| Crystal | System | Functional | Molybdenum 5s content of the orbital containing the added electron in the relaxed negative ion [%] | Molybdenum 4d content of the orbital containing the added electron in the relaxed negative ion [%] | Oxygen 2p content of the orbital containing the added electron in the relaxed negative ion [%] | Excess-electron orbital RMS radius (optimised anion) [Å] |
|---|---|---|---|---|---|---|
| gaseous MoO(OEt) | name: ethoxooxomolybdenum | ωB97M-V//ωB97X-D3(BJ) | 64 | 27 | 5 | 2.2 |